Calculated properties

Al3P2As (C2/m) | PBEsol (remark: doubtful) | static dielectric constant: 14.1
Zn6S2TeSe3 (P1), +1.5% strain along [001], no Poisson relaxation | PBEsol (remark: doubtful) | static dielectric constant: 10.5
Al5C3N (P6_3mc) | PBEsol | static dielectric constant: 15.3
Sr2ZnO2Br2 (C2/m), +0.5% biaxial strain in the (100) plane | PBEsol | static dielectric constant: 12.0
MgCd2S3 (P-3m1) | PBEsol | static dielectric constant: 24.0
MgZn3Si4As8 (P1) | PBEsol (remark: doubtful) | static dielectric constant: 13.7
B6SbP5 (P31m) | r2SCAN (remark: doubtful) | static dielectric constant: 9.5
Ca2SbI (R-3m) | PBEsol | static dielectric constant: 14.0
lithium niobate-type MgTiO3 | PBEsol | static dielectric constant: 23.4; vs experiment: MgTiO3 (R-3): static permittivity 17
chalcopyrite-type ZnGeP2, -1.5% equibiaxial strain in (001), other strain components zero | r2SCAN | static dielectric constant: 11.9; vs experiment: unstrained ZnGeP2 (chalcopyrite, I-42d): static permittivity 11.48
Sr2AlTaO6 (R-3), keeping the Ca2AlTaO6 lattice | PBEsol | static dielectric constant: 19.2; vs experiment: unstrained Sr(Al0.5Ta0.5)O3 (alloy, cubic, ordered, Fm-3m): static permittivity 11.78
RaPbSeO6 (P312) | PBEsol | static dielectric constant: 13.5
MgCdS2 (P-4m2) | PBEsol | static dielectric constant: 8.0
NaLiAg2HfS4 (P-42m), ε_biax = -1% in the (001) plane | PBEsol | static dielectric constant: 6.6
Al5PAsSb3 (Imm2) | r2SCAN (remark: doubtful) | static dielectric constant: 11.2
Na2SiSeO6 (R3), on the lattice of Na2SiTeO6 | r2SCAN | static dielectric constant: 9.2